{"formula": "cubic RuAl", "sg": "Pm-3m", "case": "O adatom on the (110) surface, unreconstructed vicinal (5 4 -1) surface, steps along [1-11], terrace width 10.9 Å, one O atom per 10.3 Å of step length", "xc": "DFT-PBEsol", "remark": "the same calculation in r2SCAN+rVV10 missed its lab check", "binding energy to the step (from its best terrace site to its best step site, positive if it gathers at steps) [eV]": 0.07, "change in the step energy per length (on moving the O from the terrace to the step) [meV/Å]": -6, "log10 of the ratio of its best step site's occupancy to its best terrace site's (dilute Boltzmann estimate at 25 °C)": 1.1, "log10 of the ratio of its best step site's occupancy to its best terrace site's (dilute Boltzmann estimate at 200 °C)": 0.7, "log10 of the ratio of its best step site's occupancy to its best terrace site's (dilute Boltzmann estimate at 400 °C)": 0.5}